the coincidence interface of Mo(110) with Ti-terminated TiN(111) (coincidence-site match of 14:13 surface cells, θ = 0.8°, TiN strain 0.2%, -2.7%) was studied in r2SCAN meta-GGA (remark: this method missed its lab check; an idealized interface), where its Wad equals 5.09 J/m^2.

Within HSE06 on r2SCAN geometries, an extra Sn atom in hydrogenated amorphous silicon carbonitride (SiCN:H) with 39% H (charge +2, Fermi level at mid-gap, mean over cells' lowest sites) (remark: not checked against measurements; the glass is a bond-switching model; the glass settled further in some cells) is found to have an E_sol vs. isolated Sn atom of 0.22 eV.